When polar orthorhombic (Pca21) Hf0.5Zr0.5O2 with Cr on 6.25% of the cation sites and compensating vacancies on 1.56% of the O sites (fully relaxed Hf15Zr15Cr2O63 supercell, one special quasi-random structure) is calculated with DFT-LDA, the tr(ε^S)/3 (static, relative) is 22.6, the clamped static relative permittivity along a (long axis) is 19.9, the static dielectric constant along b at fixed strain is 24.3 and the static relative permittivity εr along the polar c-axis at constant strain is 23.5.
When a vacancy of Ge next to a vacancy of Ge in diamond-cubic Ge (Fd-3m) (at the measured lattice, charge -2, spin 1, about C2h symmetry, nucleus: Ge with 3 Ge at 2.48 to 2.52 Å, with the most spin, mean of 4 alike) is calculated with HSE06 hybrid DFT (remark: the ground state is unsure; probably depends on the cell's size; the isotropic part lacks core polarization), the isotropic hyperfine coupling A_iso of the ⁷³Ge nucleus is -61.4 MHz and the uniaxial part (A∥ − A_iso)/2 of the Ge-73 hyperfine tensor is -3.13 MHz.
We ran r2SCAN meta-GGA on vacancy-assisted Ti migration in cubic HfN (Fm-3m) (substitutional on the Hf site, paired with V_Hf) and found that its QTAIM (Bader) net atomic charge of Ti at the saddle point is 1.45 e, its magnetic moment of Ti at the transition state is 0.0 Bohr magnetons, its transition-state relaxation volume is 2.0 Å^3, its closest Ti-N contact in the saddle-point configuration is 2.08 Å and its closest Ti-Hf contact in the saddle-point configuration is 2.62 Å.
We ran rev-vdW-DF2 on cyclo[C(CH2CH3)(SiH2)CHCHCHCH]* decomposition to adsorbed ethylcyclopentadienyl and SiH2* over Si-terminated CoSi2(111) and found that its TS C···Si distance (bond cleavage) is 2.73 Å, its magnitude of the TS imaginary frequency with the slab atoms held fixed is 134 cm⁻¹, its total net Bader charge of the adsorbed species in the TS geometry is -0.31 e and its ΔZPE‡ (forward) is -0.03 eV.
We ran r2SCAN meta-GGA on an O atom (bonded to 1 In, 1 Ga and 2 Zn; to 1 In, 1 Ga and 1 Zn without the defect; 3.10 Å from the defect) at interstitial H (charge -1; as H on metal; nearest metals Zn at 1.7 Å, Zn at 1.8 Å, Ga at 3.3 Å, In at 3.5 Å and In at 3.6 Å) in reduced-density amorphous InGaZnO4 (ρ = 5.24 g cm⁻³) (remark: such values missed their lab check; a learned potential made the glass; usually not the lowest form at this charge; includes a lasting rearrangement of the glass) and found that its ¹⁷O quadrupolar coupling constant C_Q is -3.00 MHz and its quadrupolar asymmetry is 0.86.
When Rh incorporated on the C sublattice in β-SiC (charge +1, defect conc. 1E20 cm-3, w/o free-carrier scattering) is calculated with HSE06 (partly with r2SCAN force constants) + T-matrix and Boltzmann transport (remark: the same calculation in r2SCAN missed its lab check on dopants that give free carriers; the defect's scattering is probably a little low; may not be converged in the phonon mesh; from a small supercell, whose images affect the defect strongly), the κ_lat at 300 K with boundary scattering (L = 20 nm) is 30.4 W/(m K), the κ_lat at 300 K with boundary scattering (L = 100 nm) is 69.1 W/(m K) and the κ_lat at 300 K with boundary scattering (L = 1000 nm) is 121 W/(m K).
We ran PBEsol on HSE06 geometries on a B vacancy neighboring a N vacancy in zinc-blende BN (charge -1, spin 1/2, about Cs symmetry, nucleus: N with 3 B at 1.47 to 1.49 Å, 2.74 Å from the atom with the most spin, mean of 2 alike) and found that its ¹⁴N Fermi contact hyperfine constant is 13.1 MHz, its ¹⁴N dipolar HFCC A_dip (A∥ = A_iso + 2A_dip) is 7.32 MHz, its ¹⁴N nuclear quadrupole coupling constant is -1.74 MHz and its atomic spin population (Voronoi partitioning) is 0.143 electrons.
We ran rev-vdW-DF2 on the C adatom on Ir(100) (C at 1.7 at./nm², strongest binding site) (remark: the real surface reconstructs, unlike this one) and found that its frozen-host frequency of the lowest-lying of the three vibrational modes of the carbon atom is 347 cm⁻¹, its middle of the three vibrational frequencies of C (host atoms fixed) is 502 cm⁻¹ and its highest of the three vibrational frequencies of C (host atoms fixed) is 503 cm⁻¹.